Calculated properties

DFT-r2SCAN predicts that CNNbZr (P4/mmm) has a volume of 11.8 Å³/atom.
MACE-MPA-0+D3(BJ) (machine-learned potential) gives zinc tin oxide (ZnSn₇O₈) (I4mm) a GH of 19.35 GPa, an isotropic Young's modulus in the Voigt–Reuss–Hill (VRH) scheme of 52.05 GPa, a stiffness matrix element C11 of 93.14 GPa, a stiffness matrix element C12 of 82.01 GPa, a stiffness matrix element C13 of 35.70 GPa and a stiffness matrix element C33 of 56.93 GPa.